Calculations on barium hexafluorostannate (BaSnF6) (R-3, no. 148) ((0001)-plane biaxial strain: +1.5%) with HSE06@PBE yield a calculated minimum direct band gap of 7.665 eV. Calculations on SrNiMn3O8 (R-3m, no. 166) with PBE+U yield a volume of 13.8 A^3/atom.